reaction 4/3 AlH3(N(CH3)3)(g) + MoCl4(g) → Mo(s) + 4/3 AlCl3(g) + 4/3 N(CH3)3(g) + 2 H2(g) | ωB97M(2) with measured sublimation enthalpies (remark: the same calculation in ωB97M-V missed its lab check) | ΔH<sub>rxn</sub>(298 K) -4.28 eV